DFT results

DFT (r2SCAN) predicts that BaMnRuP2 (P4/nmm) has a net magnetic moment μ of 0.00 μ_B/atom.
DFT (r2SCAN) gives potassium copper fluoride (Pm-3m) a maximum atomic magnetic moment μ_max of 0.77 Bohr magnetons, a saturation magnetization of 0.18 T, an abs((N_↑ − N_↓)/(N_↑ + N_↓)) at EF of 100 % and an energy change from FM to the most stable non-FM ordering of 27.8 meV per magnetic atom. In the lab, KCuF3 (tetragonal D4h^18, I4/mcm) shows an ordered moment of 0.54 μB (for Cu, 4.2 K).